Computed values

Task: estimate the PBE result for BaPtCd (No. 187).
Answer: elastic stiffness constant C13 25.21 GPa, elastic stiffness constant C33 48.70 GPa, elastic stiffness constant C44 17.49 GPa and VRH Poisson's ratio 0.397

Task: estimate the PBE result for FePtNi6 (No. 25).
Answer: volume per atom 11.7 Å3/atom

Q: What does MACE-MPA-0 (machine-learned potential) give for La2YAl3O9 (No. 65) (at p = 3 GPa)?
A: The volume per atom is 10.7 Å3/atom.

Task: estimate the PBE result for ScCo3B2 (No. 191) (+1.5% biaxial strain parallel to (11-20)).
Answer: cell length a 4.942 Å, c-axis lattice parameter 3.001 Å, mass density 6.448 g/cm3, average nearest-neighbor distance 2.188 Å, shortest Co–neighbor distance in the first coordination shell 2.061 Å and longest Co–X distance (X = first-shell neighbor) 2.072 Å
Experimentally, unstrained ScCo3B2 (P6/mmm) has a = 4.889 Å (298 K).

Task: estimate the MACE-MPA-0 (machine-learned potential) result for Zn4ReGa (F-43m).
Answer: elastic stiffness constant C11 198.4 GPa, elastic stiffness constant C12 113.4 GPa and elastic stiffness constant C44 -17.18 GPa

Q: What does optB88-vdW give for α-tin monoxide (-1.2% biaxial strain parallel to (001))?
A: The calculated smallest direct gap is 1.916 eV.
Experimentally, unstrained SnO (P4/nmm) has a smallest direct gap of 2.27 eV.

Q: What does PBE+D3(BJ)-ATM give for gallium phosphate (GaPO4) (No. 82)?
A: The minimum optical phonon frequency ω_min at the Γ point (imaginary modes negative) is 138.8 cm-1.

Task: estimate the PET-OMat-S (machine-learned potential) result for In2NAs (R3m) (-3% biaxial strain in the (0001) plane, other dimensions held) (remark: without LO-TO splitting).
Answer: maximum zone-center phonon frequency (no LO-TO splitting) 470 cm-1